Simulation summary

Q: What does mBEEF give for Se_Sb in GaIn4P3Sb2 [#22] (substituted fraction x = 1/6) (remark: doubtful: it includes the strain energy of another functional's geometry)?
A: The ΔE_sub is -0.25 eV.

Task: estimate the r2SCAN meta-GGA result for a (1 1 0)-oriented Rh5Ru4 surface [#139] (11.3-Å-thick slab).
Answer: work function Φ 5.15 eV